DFT results

* C2CoLu(100) surface [Amm2, No. 38]: DFT (r2SCAN) ΔE_ads of undissociated H2 at the r²SCAN level -0.25 eV
* rock-salt scandium monoselenide(100) surface [Fm-3m, No. 225]: DFT (r2SCAN) ΔE_ads of undissociated H2 at the r²SCAN level -0.13 eV